First-principles data

Cu₂CrF₆ (space group No. 58) was studied in r2SCAN+U, where its mean atomic volume equals 12.6 Å³ per atom.
Within r2SCAN+U, Na₃Mg₂MoO₆ (space group No. 12) is found to have a mean atomic volume of 10.8 Å³ per atom.
Ra₂NiSb₂ (space group No. 12) was studied in r2SCAN+rVV10, where its mean atomic volume equals 34.3 Å³ per atom.
YbCo₂Si₂ (space group No. 139) was studied in r2SCAN, where its mean atomic volume equals 14.3 Å³ per atom.
PuVO3 (space group P21/c) was studied in r2SCAN+U, where its mean atomic volume equals 11.8 Å³ per atom.
Mg4Cu3Au (space group P4/mmm) was studied in r2SCAN, where its mean atomic volume equals 15.8 Å³ per atom.
Sr2Zn3In (space group Fmmm) was studied in r2SCAN, where its mean atomic volume equals 26.6 Å³ per atom.
K₆CdBr₈ (space group No. 225) was studied in r2SCAN+rVV10, where its mean atomic volume equals 36.2 Å³ per atom.
Sr₂InSn₄ (space group No. 11) was studied in r2SCAN, where its mean atomic volume equals 30.9 Å³ per atom.
Cs2TeI2Br4 (space group I4/mmm) was studied in r2SCAN+rVV10, where its mean atomic volume equals 38.8 Å³ per atom.
NiPdZn₆ (space group No. 123) was studied in r2SCAN, where its mean atomic volume equals 13.2 Å³ per atom.
Within r2SCAN, Ca₂Ir₃PdGe₄ (space group No. 115) is found to have a mean atomic volume of 18.1 Å³ per atom.
Within r2SCAN, Ca3Pd3Au (space group Cmcm) is found to have a mean atomic volume of 22.2 Å³ per atom.
Within r2SCAN, CoGeSe (space group P21) is found to have a mean atomic volume of 15.8 Å³ per atom.
Mg4In (space group Imma) was studied in r2SCAN, where its mean atomic volume equals 22.5 Å³ per atom.
Within r2SCAN, GdNi₂Hg (space group No. 51) is found to have a mean atomic volume of 17.5 Å³ per atom.